{"formula": "BaSiCO", "sg": "P3m1", "xc": "PBEsol", "volume per atom [Å³/atom]": 15.9}
{"formula": "ordered In₀.₇₅Ga₀.₂₅P", "sg": "P4̄3m", "xc": "LDA", "volume per atom [Å³/atom]": 23.5}
{"formula": "W₂TeReO₁₂", "sg": "Pmmm", "xc": "PET-OMAD-S (machine-learned potential)", "volume per atom [Å³/atom]": 14.1}
{"formula": "In₄N₃Cl₃", "sg": "Cm", "case": "(001) biaxial strain, ε = -0.5%", "xc": "PBE", "volume per atom [Å³/atom]": 22.2}
{"formula": "ordered Ti₀.₅Zr₀.₅N", "sg": "P6̄m2", "case": "(101̄0) biaxial strain, ε = +3%", "xc": "LDA", "volume per atom [Å³/atom]": 10.8}
{"formula": "ordered Na₀.₂₅Rb₀.₇₅H", "sg": "C2", "xc": "r2SCAN", "volume per atom [Å³/atom]": 23.5}
{"formula": "W₂Ta", "sg": "I4/mmm", "xc": "LDA", "volume per atom [Å³/atom]": 15.9}
{"formula": "Sb₂ScAlO₆", "sg": "C2/m", "xc": "PW91", "volume per atom [Å³/atom]": 12.8}